PBE0-D3(BJ)/SMD//B3LYP-D4 gives the aqueous cleavage of the Si-O bond of Si(OH)2-O in the ring Si(OH)2O(Si(OH)2O)2 (a cluster model of strained SiO2) by HF2⁻ (associative pathway, 3 additional explicit waters, etchant concentration 1 mol/L) (remark: this method missed its lab check) a Gibbs free energy of the intermediate (adduct) relative to the separated reactants at 25 °C of 13.2 kJ/mol.